First-principles data

When Cd on Si's site in α-quartz SiO2 (P3221) (charge -1, spin 1/2, about C1 symmetry, nucleus: O with 1 Si at 1.57 Å and 1 Cd at 2.05 Å, 2.97 Å from the atom with the most spin) is calculated with DFT-HSE06 (remark: the sign means little, as η is near 1), the ¹⁷O nuclear quadrupole coupling e²Qq/h is 2.87 MHz and the η_Q is 0.96.